Calculated properties

formula & functional & remark & result \\
\hline
silicon diffusion via Si⁰-Si²⁺-O at the model A SiO$_{2}$/Si(001) interface (entry 20, Si-Si bond length 2.36 Å, Si-O-Si bond angle 139°) & HSE06 (VASP, on relaxed structures) & - & formation energy relative to the atom in crystalline Si 4.14 eV \\
Si⁰→Si³⁺→O jump of antimony in Si(111)/SiO$_{2}$ interface model B (entry 13: Si-Si distance 2.38 Å, Si-O-Si angle 130°) & HSE06 & - & formation energy relative to the atom in crystalline Si 1.32 eV; energy change in the hop 3.71 eV; migration barrier 4.80 eV \\
O making the Si(0)-Si(+3)-O diffusion jump at the (110)-oriented Si/SiO$_{2}$ boundary strained by +1.0% (structural model H, entry no. 52: 2.31 Å Si-Si bond, 146° Si-O-Si angle) & HSE06 (CP2K, on relaxed structures) & - & formation energy relative to the atom in crystalline Si -1.23 eV \\
Si(3+)→O→Si(4+) diffusion step of As (rough Si(001)/SiO$_{2}$ interface, across site 24, θ(Si-O-Si) = 152°) & HSE06 (CP2K, on relaxed structures) & - & formation energy relative to the atom in crystalline Si 4.37 eV \\
Si⁰–Si²⁺–O diffusion pathway for gallium at the interface between (001) silicon and SiO$_{2}$ (model A, entry 32: Si–Si = 2.36 Å, Si–O–Si = 142°) & HSE06 (VASP, on relaxed structures) & - & formation energy relative to the atom in crystalline Si 2.70 eV \\
Ge hopping along Si²⁺-O-Si⁴⁺ at a Si(001)/SiO2 interface, model A (across 19: Si-O-Si 144°) & HSE06 (CP2K, on relaxed structures, arrangements: 3) & - & formation energy relative to the atom in crystalline Si 4.80 eV \\
O–Si(IV)–O migration pathway of carbon at the interface between Si(001) and SiO$_{2}$ (structure B strained by +4.0%, around site 32, Si–O–Si bridges of 157° and 152°) & HSE06 (CP2K, on a learned potential's structure) & - & formation energy relative to the atom in crystalline Si 3.89 eV \\
Si(001)/SiO$_{2}$ interface (model B) with P jumping along Si³⁺-O-Si³⁺ bridge no. 6 (Si-O-Si = 137°) & HSE06 (CP2K, on relaxed structures, arrangements: 3) & - & formation energy relative to the atom in crystalline Si 3.82 eV \\
Pt migration along Si²⁺–O–Si⁴⁺ at the Si(110)/SiO$_{2}$ interface under +0.5% strain (model D, across 30, ∠Si–O–Si = 163°) & HSE06 (CP2K, on relaxed structures, auxiliary basis: admm-tz2p) & - & formation energy relative to the atom in crystalline Si 2.18 eV \\
boron diffusion via O-Si⁴⁺-O around site 126 (Si-O-Si bond angles of 162° and 131°) in amorphous SiO$_{2}$ in the presence of an O vacancy & HSE06 & - & formation energy relative to the atom in crystalline Si 2.16 eV; energy change in the hop -1.17 eV; migration barrier 2.40 eV \\
S jump along Si²⁺-O-Si³⁺ at SiO$_{2}$/Si(110) (interface model C, across site 28, ∠Si-O-Si = 144°) & HSE06 (CP2K, on relaxed structures) & - & formation energy relative to the atom in crystalline Si 0.26 eV \\
Sb hopping along Si⁰-Sn(for Si²⁺)-O at a Si(001)/SiO2 interface, model A (entry 32: Si-Si 2.36 Å, Si-O-Si 142°) & HSE06 & - & formation energy relative to the atom in crystalline Si 0.71 eV \\
As hopping along O-Si⁴⁺-S(for O) at a Si(110)/SiO2 interface, model B (around 20: Si-O-Si 138° and 142°) at -5.0% strain & HSE06 & the structure didn't stay intact & formation energy relative to the atom in crystalline Si 3.13 eV \\
Si hop via Si1+–Ge_Si–O at the (111) Si/SiO$_{2}$ interface (model A, one Si1+ replaced by Ge, entry 16, d_Si–Si = 2.30 Å, θ_Si–O–Si = 135°) & HSE06 & - & formation energy relative to the atom in crystalline Si 0.79 eV; energy change in the hop 0.400 eV; migration barrier 2.41 eV \\
Ar hop via Si(0)-Si(3+)-O (thick Si(001)/SiO$_{2}$ interface, model F, entry no. 7, r(Si-Si) = 2.35 Å, θ(Si-O-Si) = 131°) & PET-MAD (a learned potential, repeats: 2x1x1) & - & formation energy relative to the atom in crystalline Si -6.20 eV \\
fluorine migration via the Si³⁺–O–Si³⁺ linkage with a bond angle of 137° (site 13) in model D of the Si(110)–SiO$_{2}$ interface & HSE06 & - & formation energy relative to the atom in crystalline Si -2.17 eV; energy change in the hop 0.280 eV; migration barrier 2.98 eV \\